Computed values

aqueous conversion of [LaF2(OH)(H2O)4] (capped octahedral, singlet) to [LaF2(OH)(H2O)5] (square antiprismatic, singlet), water in the balanced reaction taken as liquid; ωB97M-V/SMD//B3LYP-D4 with 12 explicit outer waters and a learned potential's vibrations (remark: not checked against measurements; unsure by about 10 kJ/mol); standard Gibbs energy change at 25 °C 28.0 kJ/mol
aqueous conversion of [Mg(NO3)(OH)(H2O)4] (octahedral, singlet, ligand bound by 1 O) to [Mg(NO3)(OH)(H2O)3] (trigonal bipyramidal, singlet, ligand bound by 1 O), balanced by liquid water; ligand, in any protonation state: nitrate; LC-ωPBE-D3(BJ)/SMD//B3LYP-D4 with no outer waters (remark: not checked against measurements); standard Gibbs energy change at 25 °C 6.7 kJ/mol
aqueous conversion of [TiO(C4H6O5)(H2O)4]²⁺ (distorted octahedral, singlet, ligand bound by 1 carboxyl O, protonated at alcohol O and carboxyl O ×2) to [Ti(C4H4O5)(H2O)4]²⁺ (octahedral, singlet, ligand bound by 1 alcohol O and 1 carboxyl O, protonated at carboxyl O), balanced by liquid water; ligand, in any protonation state: L-malate; PBE0-D3(BJ)/SMD//B3LYP-D4 with no outer waters (remark: not checked against measurements); standard Gibbs energy change at 25 °C -16.3 kJ/mol
aqueous conversion of [Ce(CHO2)(H2O)7]²⁺ (dodecahedral, doublet, ligand bound by 1 carboxyl O) to [Ce(CHO2)(H2O)7]²⁺ (capped square antiprismatic, doublet, ligand bound by 2 carboxyl O), ligand, in any protonation state: formate; LC-ωPBE-D3(BJ)/SMD//B3LYP-D4 with no outer waters (remark: not checked against measurements); standard Gibbs energy change at 25 °C 4.3 kJ/mol
aqueous conversion of [Sn(HSO4)(SO4)(OH)(H2O)3] (octahedral, singlet, ligand bound by 2 sulfuryl O, protonated at sulfuryl O) to [Sn(HSO4)2(OH)2(H2O)2] (octahedral, singlet, ligand bound by 2 sulfuryl O, protonated at sulfuryl O ×2), balanced by liquid water; ligand, in any protonation state: sulfate; ωB97M-V/SMD//B3LYP-D4 with no outer waters (remark: not checked against measurements); standard Gibbs energy change at 25 °C 8.7 kJ/mol
aqueous conversion of [Zr(C6H4NO2)(OH)3(H2O)] (distorted octahedral, singlet, ligand bound by 1 carboxyl O and 1 ring N) to [Zr(C6H4NO2)(OH)3(H2O)2] (octahedral, singlet, ligand bound by 1 carboxyl O), balanced by liquid water; ligand, in any protonation state: picolinate; ωB97M-V/SMD//B3LYP-D4 with no outer waters (remark: not checked against measurements); standard Gibbs energy change at 25 °C 31.0 kJ/mol
aqueous conversion of [Zr(C6H5O3)(OH)3(H2O)] (distorted octahedral, singlet, ligand bound by 1 carbonyl O and 1 phenolic O) to [Zr(C6H5O3)(OH)3(H2O)2] (pentagonal bipyramidal, singlet, ligand bound by 1 carbonyl O and 1 phenolic O), balanced by liquid water; ligand, in any protonation state: maltolate; ωB97M-V/SMD//B3LYP-D4 with no outer waters (remark: not checked against measurements); standard Gibbs energy change at 25 °C 25.6 kJ/mol
aqueous conversion of [Ag(C3H3O4)(H2O)2] (distorted T-shaped, singlet, ligand bound by 1 carboxyl O, protonated at carboxyl O) to [Ag(C3H3O4)(H2O)] (linear, singlet, ligand bound by 1 carboxyl O, protonated at carboxyl O), balanced by liquid water; ligand, in any protonation state: malonate; r2SCAN-D4/SMD//B3LYP-D4 with no outer waters (remark: not checked against measurements); standard Gibbs energy change at 25 °C -0.9 kJ/mol